crystal	case	method	remark	quadrupole coupling C_Q of ¹⁷O [MHz]
a-InGaZnO4 obtained at a quenching rate of 270 K ps⁻¹	O atom (bonded to 1 In and 2 Ga at 1.83 to 2.14 Å), sample 5, generated by quenching, no defect introduced	LAK on r2SCAN geometries	such values missed their lab check; a learned potential made the glass	6.07
non-crystalline In–Ga–Zn oxide with [In]:[Ga]:[Zn] = 2:1:1	O atom (bonded to 1 In, 1 Ga and 1 Zn at 1.87 to 2.13 Å), sample 1, generated by quenching, no defect introduced	LAK on r2SCAN geometries	such values missed their lab check; a learned potential made the glass	4.62